formula, space group, system, functional, energy relative to the unstrained cell [meV/atom], "uniaxial stress, positive in tension [GPa]"
Cu5Ni3Pt2, #12, -1.5% uniaxial strain along [100], DFT (PBE), 1.914, -3.203
CrO3, #40, "+3% uniaxial strain along [100], other dimensions held", PBE+D3(BJ), 3.324, 2.819